DFT results

At the DFT (PBEsol) level, La2Lu2Co2Sn5 [Cm, #8] shows an electronic density of states near the Fermi level (within about 0.4 eV) of 0.686 states/eV per atom and an energy relative to the composition-weighted average of Lu4Co2Sn5 and La4Co2Sn5 in their C2/m forms of 21.62 meV/atom.
According to DFT-LDA, SnMoS2Se2 [P1, #1] has an electronic density of states near the Fermi level (within about 0.4 eV) of 0.385 states/eV per atom.
At the rev-vdW-DF2 level, TiNb2C2 [C2/c, #15] shows an electronic density of states near the Fermi level (within about 0.4 eV) of 0.523 states/eV per atom.
At the r2SCAN meta-GGA level, BaPdSb2 [P2_1/m, #11] shows an electronic density of states near the Fermi level (within about 0.4 eV) of 0.364 states/eV per atom.
According to r2SCAN meta-GGA, a neutral S vacancy (site 6 of 7) in Nb2Sn2S7Se [P3m1, #156] (36 atoms/cell) has an electronic density of states near the Fermi level (within about 0.4 eV) of 0.302 states/eV per atom.
At the r2SCAN-L level, Hf5TiNbN7 [R3m, #160] shows an electronic density of states near the Fermi level (within about 0.4 eV) of 0.351 states/eV per atom.
At the DFT-LDA level, a neutral Ni vacancy in Zr2Pd3NiAl2 [P3m1, #156] (32 atoms/cell) shows an electronic density of states near the Fermi level (within about 0.4 eV) of 0.643 states/eV per atom.
According to DFT (PBEsol), Nb substituting for W in Ta2W [C2/m, #12] (1 of 12 replaced) has an electronic density of states near the Fermi level (within about 0.4 eV) of 0.947 states/eV per atom.